- CaMgP2TeSe5 (P1): HSE06+D3 mixing energy relative to CaMgP2Se6 and CaMgP2Te6 in the R3 structure 6.127 meV/atom